DFT results

Crystal; System; Functional; Remark; Result
an isolated pair of neutral Cs and Hg atoms; lowest electronic state found, classical scattering by the repulsive part of the potential, by centre-of-mass energy; scalar-relativistic LDA; not checked against measurements; "elastic momentum-transfer cross section Q_m at 100 eV 6.07 Å²; elastic momentum-transfer cross section Q_m at 300 eV 3.96 Å²; elastic momentum-transfer cross section Q_m at 1000 eV 2.32 Å²; elastic momentum-transfer cross section Q_m at 3000 eV 1.30 Å²"
an isolated pair of neutral He and Y atoms; lowest electronic state found, classical scattering by the repulsive part of the potential, by centre-of-mass energy; scalar-relativistic ωB97M-V; not checked against measurements; "elastic momentum-transfer cross section Q_m at 100 eV 1.68 Å²; elastic momentum-transfer cross section Q_m at 300 eV 0.815 Å²; elastic momentum-transfer cross section Q_m at 1000 eV 0.307 Å²; elastic momentum-transfer cross section Q_m at 3000 eV 0.105 Å²"
isolated system of one neutral gallium atom and one neutral iridium atom; lowest-energy state found, classical scattering from the repulsive branch, as a function of c.m. collision energy; scalar-relativistic LDA; not checked against measurements; "elastic momentum-transfer cross section Q_m at 100 eV 4.46 Å²; elastic momentum-transfer cross section Q_m at 300 eV 2.91 Å²; elastic momentum-transfer cross section Q_m at 1000 eV 1.67 Å²; elastic momentum-transfer cross section Q_m at 3000 eV 0.942 Å²"
isolated system of one neutral nitrogen atom and one neutral tungsten atom; lowest-energy state found, classical scattering from the repulsive branch, as a function of c.m. collision energy; scalar-relativistic ωB97M-V; not checked against measurements; "elastic momentum-transfer cross section Q_m at 100 eV 2.63 Å²; elastic momentum-transfer cross section Q_m at 300 eV 1.66 Å²; elastic momentum-transfer cross section Q_m at 1000 eV 0.856 Å²; elastic momentum-transfer cross section Q_m at 3000 eV 0.409 Å²"
isolated system of one neutral tin atom and one neutral thallium atom; lowest-energy state found, classical scattering from the repulsive branch, as a function of c.m. collision energy; scalar-relativistic r2SCAN; not checked against measurements; "elastic momentum-transfer cross section Q_m at 100 eV 5.87 Å²; elastic momentum-transfer cross section Q_m at 300 eV 3.91 Å²; elastic momentum-transfer cross section Q_m at 1000 eV 2.26 Å²; elastic momentum-transfer cross section Q_m at 3000 eV 1.27 Å²"
isolated system of one neutral zinc atom and one neutral cadmium atom; lowest-energy state found, classical scattering from the repulsive branch, as a function of c.m. collision energy; scalar-relativistic MP2; not checked against measurements; elastic momentum-transfer cross section Q_m at 100 eV 4.44 Å²
isolated system of one neutral lithium atom and one neutral sodium atom; lowest-energy state found, classical scattering from the repulsive branch, as a function of c.m. collision energy; scalar-relativistic ωB97M-V; not checked against measurements; "elastic momentum-transfer cross section Q_m at 100 eV 1.23 Å²; elastic momentum-transfer cross section Q_m at 300 eV 0.535 Å²; elastic momentum-transfer cross section Q_m at 1000 eV 0.167 Å²; elastic momentum-transfer cross section Q_m at 3000 eV 0.0506 Å²"
isolated system of one neutral helium atom and one neutral xenon atom; lowest-energy state found, classical scattering from the repulsive branch, as a function of c.m. collision energy; scalar-relativistic CCSD(T); the same calculation in r2SCAN missed its lab check on noble gases' repulsion below 80 eV; "elastic momentum-transfer cross section Q_m at 100 eV 2.05 Å²; elastic momentum-transfer cross section Q_m at 300 eV 1.00 Å²; elastic momentum-transfer cross section Q_m at 1000 eV 0.388 Å²; elastic momentum-transfer cross section Q_m at 3000 eV 0.144 Å²"
an isolated pair of neutral Mg and Re atoms; lowest electronic state found, classical scattering by the repulsive part of the potential, by centre-of-mass energy; scalar-relativistic r2SCAN; not checked against measurements; "elastic momentum-transfer cross section Q_m at 100 eV 3.82 Å²; elastic momentum-transfer cross section Q_m at 300 eV 2.28 Å²; elastic momentum-transfer cross section Q_m at 1000 eV 1.16 Å²; elastic momentum-transfer cross section Q_m at 3000 eV 0.586 Å²"
isolated system of one neutral technetium atom and one neutral lutetium atom; lowest-energy state found, classical scattering from the repulsive branch, as a function of c.m. collision energy; scalar-relativistic CCSD(T); "not checked against measurements; less sure, as one determinant describes the pair poorly"; "elastic momentum-transfer cross section Q_m at 100 eV 4.60 Å²; elastic momentum-transfer cross section Q_m at 300 eV 3.11 Å²; elastic momentum-transfer cross section Q_m at 1000 eV 1.86 Å²; elastic momentum-transfer cross section Q_m at 3000 eV 1.05 Å²"
isolated system of one neutral manganese atom and one neutral hafnium atom; lowest-energy state found, classical scattering from the repulsive branch, as a function of c.m. collision energy; scalar-relativistic CCSD(T); "not checked against measurements; less sure, as one determinant describes the pair poorly"; "elastic momentum-transfer cross section Q_m at 100 eV 3.79 Å²; elastic momentum-transfer cross section Q_m at 300 eV 2.52 Å²"
an isolated pair of neutral As and Rb atoms; lowest electronic state found, classical scattering by the repulsive part of the potential, by centre-of-mass energy; scalar-relativistic ωB97M-V; not checked against measurements; "elastic momentum-transfer cross section Q_m at 100 eV 4.53 Å²; elastic momentum-transfer cross section Q_m at 300 eV 2.72 Å²; elastic momentum-transfer cross section Q_m at 1000 eV 1.45 Å²; elastic momentum-transfer cross section Q_m at 3000 eV 0.761 Å²"